First-principles data

Q: What does PBEsol give for CaPdAg (Imma)?
A: The density of states N(E) averaged over approximately E_F ± 0.4 eV is 0.349 states/eV per atom, the VRH shear modulus G is 37.26 GPa, the aggregate Young's modulus Y (VRH) is 97.97 GPa, the polycrystalline Poisson's ratio ν (Hill average) is 0.315, the longitudinal wave velocity of the polycrystalline aggregate is 4.376 km s⁻¹ and the transverse acoustic velocity v_T in polycrystalline form is 2.275 km s⁻¹.

Q: What does LDA give for orthorhombic HfZrAg₂ (Cmm2)?
A: The density of states N(E) averaged over approximately E_F ± 0.4 eV is 0.502 states/eV per atom.

Task: estimate the HSE06 result for Au_{Pd} (12-fold site) in monoclinic SrPd₃P (C2/m) (1 in 18) (remark: doubtful: it relaxed to a cell whose proportions differ from the given one's by over 8%).
Answer: density of states N(E) averaged over approximately E_F ± 0.4 eV 0.293 states/eV per atom

Q: What does BEEF-vdW give for I_{Te} in rhombohedral AgInSeTe (R3m) (1 in 7)?
A: The density of states N(E) averaged over approximately E_F ± 0.4 eV is 0.235 states/eV per atom.

Q: What does HSE06 give for v_{Ca}[0] (12-fold site) in trigonal Ca₃Au₂Zn₂Sb₄ (P3̄m1) (44-atom cell)?
A: The density of states N(E) averaged over approximately E_F ± 0.4 eV is 0.121 states/eV per atom.

Task: estimate the HISS result for a neutral sulfur antisite on the rhenium site (next to 6 S) in MoReS₃Se (#8) (24-atom cell).
Answer: density of states N(E) averaged over approximately E_F ± 0.4 eV 0.201 states/eV per atom

Task: estimate the rev-vdW-DF2 result for Sr substituting for Ba in BaMg2AuAg (I4mm) (1 in 5).
Answer: density of states N(E) averaged over approximately E_F ± 0.4 eV 0.492 states/eV per atom

Q: What does PBEsol+SOC give for Ta_{Al} in tetragonal nickel aluminate (NiAl₂O₄) (I4₁/amd) (1 in 8)?
A: The density of states N(E) averaged over approximately E_F ± 0.4 eV is 0.396 states/eV per atom, the M_tot per cell is 5.987 μB, the max. atomic spin moment m_s is 1.405 μB and the maximum magnitude of the site-projected orbital moment is 0.236 μB.

Task: estimate the PBEsol result for Geᵢ[0] in tetragonal CaPt₄Ge₂ (P4₂/mnm) (28-atom cell).
Answer: density of states N(E) averaged over approximately E_F ± 0.4 eV 0.388 states/eV per atom

Q: What does r2SCAN give for a neutral Si vacancy in La4Si3 (I-43d) (28-atom cell)?
A: The density of states N(E) averaged over approximately E_F ± 0.4 eV is 0.695 states/eV per atom.

Task: estimate the HSE06 result for Hᵢ[0] in monoclinic La₂PtSi₂ (C2/m) (30-atom cell) (remark: doubtful: the average over energy may be far from the value at the Fermi level itself, and can even change the other way).
Answer: density of states N(E) averaged over approximately E_F ± 0.4 eV 0.415 states/eV per atom

Q: What does r2SCAN give for LaAu2Ge2 (Fmmm)?
A: The density of states N(E) averaged over approximately E_F ± 0.4 eV is 0.277 states/eV per atom.